DFT results

Zn3CdS4 [P-43m] by Stillinger-Weber (force field) → Debye temperature (elastic) 347.4 K
IrMoO5(010) [Amm2, orthorhombic], 5.9 Å film by revPBE (remark: doubtful: it includes the strain energy of another functional's geometry) → γ_surf 0.6 J/m²
Cd5S2Se2Te(100) [Imm2, orthorhombic], 8.6 Å film by rev-vdW-DF2 → valence band maximum below the vacuum level 5.8 eV
3C-SiC(110) [F-43m, cubic], 15.4 Å film, hydrogen-capped by DFT (PBE) → E_vac − E_CBM 3.4 eV
HgS(10-10) [P63mc, hexagonal], 7.4 Å film by HSE06 hybrid DFT → calculated lowest direct bandgap 1.288 eV [lab value: bulk HgS (hexagonal, P3121): band gap 2.0 eV (300 K)]
B1 ScN, In_Sc, 1 in 16 by DFT (PBE) → average DOS within approximately ±0.4 eV of the Fermi level 0.024 states/eV per atom
Sc2AlN3 [C2/m, monoclinic] by MACE-MPA-0 (machine-learned potential) → bulk modulus K 214 GPa
PdPtGeSi(100) [Pmn21, orthorhombic], 5.4 Å film by DFT (PBE) (remark: doubtful: it includes the strain energy of another functional's geometry) → γ_surf 1.3 J/m²